DFT results

compound	space group	system	functional	result
Y6P3TeSe2	P-1, no. 2	P-site Cl (Cl_P) (site 2 of 2), substituted fraction x = 1/9	PBEsol	near-Fermi-level density of states (DOS, window half-width ≈ 0.4 eV) 0.348 states/eV per atom
InAg2Au3	Pmmn, no. 59	neutral Ag monovacancy (V_Ag), simulation box of 24 atoms	HSE06	near-Fermi-level density of states (DOS, window half-width ≈ 0.4 eV) 0.237 states/eV per atom
Al4CuNi2Ir	Pmm2, no. 25	neutral Ni monovacancy (V_Ni) (site 2 of 4), simulation box of 32 atoms	r2SCAN	near-Fermi-level density of states (DOS, window half-width ≈ 0.4 eV) 0.306 states/eV per atom
NbTa2	-	(10-10)-cut slab, ≈12-Å-thick layer, film plane {211} in the underlying cubic frame, outermost Ta exchanged for V	PBEsol+DMFT	largest lasting magnetic moment of any d shell in the paramagnetic regime 1.595 Bohr magnetons; maximum instantaneous local moment of a d shell 2.460 Bohr magnetons; quasiparticle mass enhancement factor m*/m_b 2.040